DFT results

Within DFT-LDA, a (110) slab of NiTaHf₂ [P4/mmm] (11.0 Å film) is found to have a workfunction of 3.71 eV.
A (101) slab of Sn₃AlCa₄ [I4/mcm] (5.3 Å film) was studied in HSE06 hybrid DFT, where its workfunction equals 2.96 eV.
Within DFT (PBEsol), a film, in (110) orientation, of PtSc (about 14 Å thick, with Pd for the outermost Pt) is found to have a workfunction of 3.69 eV.
Within r²SCAN+rVV10, the (010) surface of FePdSb4 [P21/c] (12.7 Å film) is found to have a workfunction of 4.38 eV.
Within HSE06 hybrid DFT, a (001) slab of Ni₄TiP₂ [P4₂/mnm] (3.5 Å film) is found to have a workfunction of 4.87 eV.
A (100) slab of AlRu₄Ti₃ [I4/mmm] (4.3 Å film) was studied in r²SCAN+D3(BJ)-ATM, where its workfunction equals 4.54 eV.
Within r²SCAN+rVV10, a (010) slab of Mo₂TiHfN₄ [C2/m] (4.3 Å film) is found to have a workfunction of 3.46 eV.
The (100) surface of Zr2MoGe2 [P4/mbm] (10.2 Å film) was studied in HSE06 hybrid DFT, where its workfunction equals 3.96 eV.